Computed values

InAs, Zr substituting for In / DFT-HSE06 / d<sub>min</sub>(Zr–As), q = +1: 2.61 angstrom / off-center distance of the Zr dopant, charge state +1: 0.11 angstrom